{"compound": "CF4/AlN(10-10), clean surface", "system": "coverage 1.08 per nm², intact", "method": "ωB97M-V//r2SCAN+rVV10", "remark": "not checked against measurements", "E_slab+ads − E_slab − E_ads,free [eV]": -0.38}
{"compound": "inward Cl diffusion at the tetragonal MoSi2(110) surface with Mo/Si termination", "system": "1.9 Cl atoms/nm², from its most stable site on the surface to that 2.15 to 4.3 Å deep", "method": "r2SCAN+rVV10 on rescaled rev-vdW-DF2 geometries", "remark": "not checked against measurements; a lower route may have been missed; the saddle leads to a state with a displaced host atom", "overall activation energy (no ZPE) [eV]": 10.31}
{"compound": "hydroxylated α-quartz SiO2(0001) (9.7 geminal silanols per nm²) with 9.7 OH per nm² exchanged for Cl", "system": "reaction OH(surface) + HCl(g) → Cl(surface) + H2O(g), 1.44 nm² cell", "method": "r2SCAN+rVV10", "remark": "not checked against measurements; a rebuilt layer, which a real surface needn't reach", "coverage-averaged reaction energy, 0 → this coverage [eV]": 0.48, "incremental reaction energy, averaged from 6.3 per nm² up to this coverage [eV]": 0.52}
{"compound": "the reaction CCCH2O* → CCCHO* + H* on Ir(100)", "method": "RPBE//rev-vdW-DF2", "Ea from the adsorbed reactant [eV]": 0.85}
{"compound": "c-[CH(SiCl2)CHCHCHCH] adsorbed on Mo5Si3(110) with Si termination", "method": "RPBE//rev-vdW-DF2", "remark": "the same calculation in rev-vdW-DF2 missed its lab check", "E_f (vs. HCl(g), SiH4(g), CH4(g), H2(g)) [eV]": 4.62}
{"compound": "the reaction RhCl(PF3)2* → Rh(PF3)2* + Cl* on Rh(111) precovered with 15.9 Zn per nm²", "system": "1.57 nm² cell", "method": "harmonic transition-state theory on rev-vdW-DF2", "remark": "this method missed its lab check on clean surfaces' barriers; may be too fast, as any rise to the separated fragments isn't counted", "log10 of the fraction of gas-phase collisions with the surface that lead to reaction at 300 °C": 0.0}
{"compound": "amorphous oxide with a metal composition of In:Ga:Zn = 2:3:1", "system": "O atom (neighbours Ga at 1.83 Å (which has 4 O), Ga at 1.87 Å (5 O), In at 2.06 Å (6 O)), defect-free, quenched sample 3, 1 eV broadening, energy scale calibrated to ZnO's measured peak", "method": "LAK with a full core hole on r2SCAN geometries", "remark": "such values missed their lab check; a learned potential made the glass", "O K-edge XANES onset energy at σ = 0.25 Mb [eV]": 532.57, "center of mass of the O K-edge XAS spectrum between 528 and 548 eV [eV]": 538.98, "energy position of peak 1 of 4 in the O K-edge X-ray absorption near-edge structure [eV]": 534.5, "O K-edge absorption peak energy (2nd of 4 peaks) [eV]": 538.0, "oxygen K-edge NEXAFS peak position (3rd peak out of 4) [eV]": 540.8, "X-ray absorption peak energy Ep (O K edge, 4th of 4 peaks) [eV]": 546.0}
{"compound": "MgZn7Se8", "space_group": "F-43m", "system": "B on Se's site, an ordered alloy, on the 16e site with 4 Zn neighbours at a mean 2.47 Å, in the growth that favours it most, with chemical potentials relative to the elements of -0.01 eV for B and -1.7 eV for Se", "method": "r2SCAN with HSE06 band edges", "remark": "an unsure finite-size correction; not checked against measurements", "ΔEf(q = -3) with the Fermi energy at the VBM [eV]": 10.18}